DFT results

Formula & Case & Functional & Remark & Result \\
\hline
clean (100) surface of TiN & trihydrido(trimethylamine)aluminium adsorbed on a full inhibitor layer of butanethiol (bound by BuSH → C4H9S* + ½ H2; 5.6 per nm²), supercell area 1.78 nm², p_gas = 10 Pa & transition-state theory on rev-vdW-DF2//r²SCAN+rVV10 & not checked against measurements; the reference layer relaxed to a lower form; with estimated vibrations & log10 of the equilibrium fractional coverage by the intact molecule, ignoring reactions (250 °C) -10.6 \\
bare W(110) slab & bis(acetylacetonato)dioxomolybdenum adsorbed on a full inhibitor layer of butanethiol (bound by BuSH → C4H9S* + ½ H2; 6.1 per nm²), less one molecule per cell,, supercell area 1.48 nm², p_gas = 10 Pa & transition-state theory on optB88-vdW//r²SCAN+rVV10 & not checked against measurements; the reference layer relaxed to a lower form; with estimated vibrations & log10 of the equilibrium fractional coverage by the intact molecule, ignoring reactions (250 °C) -4.5 \\
OH-terminated amorphous SiO2 (4.1 OH nm⁻²) & HfCl4 adsorbed on a full inhibitor layer of (dimethylamino)dimethyl(octyl)silane (bound by SiMe2(nOct)(NMe2) + H* → SiC10H23* + C2H7N; 2.8 per nm²), less one molecule per cell,, supercell area 1.45 nm², p_gas = 10 Pa & transition-state theory on HSE06-D3(BJ)//r²SCAN+rVV10 & not checked against measurements; one patch of a glass that a learned potential made; the reference layer relaxed to a lower form; the slab has a lower form; with estimated vibrations & log10 of the equilibrium fractional coverage by the intact molecule, ignoring reactions (250 °C) -3.1 \\
bare Cu(111) & bis(cyclopentadienyl)dimethylhafnium adsorbed on a full inhibitor layer of butanethiol (bound by BuSH → C4H9S* + ½ H2; 6.1 per nm²), less one molecule per cell,, 1.48 nm² cell, gas at 10 Pa & transition-state theory on optB88-vdW//r²SCAN+rVV10 & not checked against measurements; with estimated vibrations & log10 of the equilibrium fractional coverage by the intact molecule, ignoring reactions (250 °C) -7.1 \\
OH-terminated amorphous HfO2 (6.7 OH nm⁻²) & (cyclopentadienyl)tris(dimethylamido)hafnium adsorbed on a full inhibitor layer of octylphosphonic acid (bound by OctPO3H2 + OH* → PC8H17O3* + H* + H2O; 5.0 per nm²), supercell area 1.19 nm², p_gas = 10 Pa & transition-state theory on ωB97M-V//r²SCAN+rVV10 & not checked against measurements; one patch of a glass that a learned potential made; the reference layer relaxed to a lower form; with estimated vibrations & log10 of the equilibrium fractional coverage by the intact molecule, ignoring reactions (250 °C) -9.1 \\
Ru(0001) with a (2×2) overlayer of 0.25 ML O in hcp hollow sites & HfCl4 adsorbed on a full inhibitor layer of butanethiol (bound by BuSH → C4H9S* + ½ H2; 5.7 per nm²), supercell area 1.76 nm², p_gas = 10 Pa & transition-state theory on optB88-vdW//r²SCAN+rVV10 & not checked against measurements; with estimated vibrations & log10 of the equilibrium fractional coverage by the intact molecule, ignoring reactions (250 °C) -9.1 \\
amorphous Si3N4 with 4.3 NH2 and 4.3 NH per nm² & MoCl5 adsorbed on a full inhibitor layer of phenol (bound by phenol → C6H5O* + H*; 1.7 per nm²), less one molecule per cell,, 1.16 nm² cell, gas at 10 Pa & transition-state theory on optB88-vdW//r²SCAN+rVV10 & not checked against measurements; its electronic state is in doubt; one patch of a glass that a learned potential made; the slab has a lower form; with estimated vibrations & log10 of the equilibrium fractional coverage by the intact molecule, ignoring reactions (400 °C) -2.9 \\
bare Mo(110) slab & Si(NCO)4 adsorbed on a full inhibitor layer of butanethiol (bound by BuSH → C4H9S* + ½ H2; 5.9 per nm²), supercell area 1.54 nm², p_gas = 10 Pa & transition-state theory on rev-vdW-DF2//r²SCAN+rVV10 & not checked against measurements; its electronic state is in doubt; with estimated vibrations & log10 of the equilibrium fractional coverage by the intact molecule, ignoring reactions (250 °C) -10.8 \\
Si0.5Ge0.5(100) whose mixed Si-Ge dimers bear OH on Si and H on Ge, on alternating sides of the row & tetrakis(dimethylamido)hafnium adsorbed, supercell area 1.22 nm², p_gas = 10 Pa & transition-state theory on rev-vdW-DF2//r²SCAN+rVV10 & not checked against measurements; one random arrangement of the alloy & log10 of the equilibrium fractional coverage by the intact molecule, ignoring reactions (250 °C) -12.1 \\
Si(100)-(2×1), with one H on each dimer atom, carrying the product of Si-H* + Ru(cymene)(chd) → Si-Ru(cymene)(chd·H)* & H2 adsorbed, 1.18 nm² cell, gas at 10 Pa & transition-state theory on rev-vdW-DF2//r²SCAN+rVV10 & not checked against measurements; the precursor's own reaction is doubtful & log10 of the equilibrium fractional coverage by the intact molecule, ignoring reactions (250 °C) -6.8 \\